DFT results

According to DFT-PBEsol, the (100) surface of CsNaPo (space group P4/nmm) (13.4 Å film) has a calculated direct gap E_g,dir of 1.393 eV.

According to DFT-r2SCAN, a neutral niobium vacancy (V(Nb)) (site 1 of 2) in C2GeNb4Sb (space group P-6m2) (supercell size: 32 atoms) has a DOS within ~0.4 eV of E_F of 0.421 states/eV per atom.

At the DFT-HSE06 level, a neutral gallium-on-antimony antisite (Ga(Sb)) (site 2 of 3) in Ga3In3PSb5 (space group Pmm2) (supercell size: 24 atoms) shows a DOS within ~0.4 eV of E_F of 0.226 states/eV per atom.

At the r2SCAN+rVV10 level, nitrogen on the oxygen site (N(O)) in CsIrO4Rb2 (space group I-4m2) (1 out of 16) shows a total spin moment per cell of 7 μB and a largest single-site spin moment (m_max) of 0.780 μB.